Computed values

According to DFT-r2SCAN, ZrTiAl4 [No. 216] has a density of 4.08 g/cm³, an energy above competing phases of 52 meV/atom, a cohesive energy of 4.61 eV/atom and a states at Fermi level of 0.20 per eV per atom.
According to DFT-r2SCAN, TlLaF6 [No. 5] has a density of 7.30 g/cm³, an energy above competing phases of 31 meV/atom and a cohesive energy of 4.64 eV/atom.